First-principles data

We ran DFT (r2SCAN) on Be2Sb2O7 (P-1) and found that its energy of formation is -2.0 eV/atom. When Tl2CuAuTe2 (thallium copper gold telluride) (Pmn21) is calculated with r²SCAN+rVV10, the energy of formation is -0.2 eV/atom. Experimentally, Br2 (orthorhombic, Cmce) has a density of 4.2 g/cm³ (0 K). When Br (Pm-3m) is calculated with r²SCAN+D3, the density is 4.64 g/cm³ and the states at Fermi level is 1.23 per eV per atom. When EuCN2 (R-3m) is calculated with DFT (PBE), the density is 4.75 g/cm³, the energy above competing phases is -195 meV/atom, the cohesive energy is 5.88 eV/atom and the states at Fermi level is 0.05 per eV per atom. In the lab, HgCl (I4/mmm) shows a band gap of 3.5 eV. When HgCl (P21/c) is calculated with r²SCAN+rVV10, the theoretical band gap is 2.9 eV. We ran hybrid DFT (HSE06) on tetragonal CsAgCl2 and found that its theoretical least direct gap is 4.12 eV. When PbFe2(AsO4)2(OH)2 (C2/m) is calculated with DFT (r2SCAN), the net moment is 0.0 μB/atom. When Hf6CuAu intermetallic (Pm-3) is calculated with DFT (r2SCAN), the volume is 20 Å³/atom. When Li3PrAs2 (P-3m1) is calculated with DFT (r2SCAN), the volume is 19 Å³/atom. When TlCuMgSe2 (I-4m2) is calculated with DFT (PBEsol), the volume is 23 Å³/atom. When ordered In0.25Ga0.25Al0.5P (I-42m) is calculated with hybrid DFT (HSE06), the theoretical least direct gap is 2.43 eV. When HfP2 (hafnium phosphide) (Pnma) is calculated with r²SCAN+rVV10, quasi-harmonic to first order, the mean linear thermal expansion at 300 K by r2SCAN is 7.8 10⁻⁶/K, the mean linear thermal expansion from 300 to 1000 K by r2SCAN is 8.4 10⁻⁶/K, the mean Grüneisen parameter at 300 K by r2SCAN is 1.42 and the thermal pressure coefficient at 300 K by r2SCAN is 3.22 MPa/K. When Cs3PbI5 (cesium lead iodide) (I4/mcm) (spin-restricted) is calculated with DFT (PBE), the density is 4.11 g/cm³ and the cohesive energy is 2.52 eV/atom. When LaCoN3 (lanthanum cobalt nitride) (C2/m) is calculated with hybrid DFT (HSE06), the theoretical band gap is 1.4 eV. We ran r²SCAN+rVV10 on PbPd2O6 (lead palladium oxide) (P-31m) and found that its net moment is 0.0 μB/atom. When ZrSeS (P-3m1) is measured, the band gap is 1.46 eV (single crystal, n-type, approximate). We ran hybrid DFT (HSE06) on ZrSeS (P3m1) and found that its theoretical band gap is 1.4 eV. We ran DFT (r2SCAN) on Co21Ir2B6 (cobalt iridium boride) (Fm-3m) (remark: the magnetic order is undecided) and found that its net moment is 1.1 μB/atom. We ran hybrid DFT (HSE06) on Y(OH)S (P21/m) and found that its theoretical band gap is 3.7 eV. When MnRh2Zn (Fm-3m) is calculated with DFT (r2SCAN), the density is 10.01 g/cm³, the cohesive energy is 4.36 eV/atom and the states at Fermi level is 0.599 per eV per atom. We ran DFT (r2SCAN) on HfNi3Al2 intermetallic (P-3m1) and found that its theoretical band gap is 0.0 eV. When Sr2CrOsO6 (P4/mcc) is calculated with r²SCAN+U, the volume is 12 Å³/atom. When Cr2VS3 (chromium vanadium sulfide) (P63/mcm) is calculated with r²SCAN+rVV10, the theoretical band gap is 0.0 eV. When NaTi2Se3 (sodium titanium selenide) (P-3m1) (j: 0.28, double counting: fixed, kelvin: 600) is calculated with PBEsol+DMFT at 600 K with J = 0.28 eV and a fixed double counting, the magnetic ions' share of the states at the poorer edge of the gap by DMFT, taken as 0 if there is no gap or a wide band sets it is 0.0 %. When AlHSe (P21/m) is calculated with r²SCAN+rVV10, the net moment is 0.0 μB/atom. When Rb2LiLuSb2 (rubidium lithium lutetium antimonide) (P-4m2) (start: r²SCAN) is calculated with G0W0@r²SCAN, the least direct gap by G0W0 from r2SCAN is 2.81 eV and the excess of the least direct gap over the band gap by G0W0 from r2SCAN is 0.23 eV. When NaY2CuTe4 (sodium yttrium copper telluride) (R3m) is calculated with r²SCAN+rVV10, the density is 5.47 g/cm³, the energy above competing phases is 21 meV/atom and the cohesive energy is 4.30 eV/atom. When Al(SeO3)Br·6H2O (R3c) is calculated with r²SCAN+rVV10, the energy of formation is -1.2 eV/atom. We ran DFT (r2SCAN) on TiCr2 intermetallic (I4/mmm) and found that its net moment is 0.0 μB/atom. We ran DFT (PBE) on TiNbMo intermetallic (P-3m1) and found that its energy of formation is 0.0 eV/atom. When PbCdF4 (lead cadmium fluoride) (I41/amd) is calculated with DFT (r2SCAN), the density is 7.29 g/cm³, the energy above competing phases is 19 meV/atom and the cohesive energy is 3.74 eV/atom. When n = 3 Ruddlesden–Popper Sr4Ti3O10 is calculated with DFT (PBE), the volume is 13 Å³/atom. We ran DFT (PBE) on BeC2N4H2 (I-4) and found that its energy of formation is -0.2 eV/atom.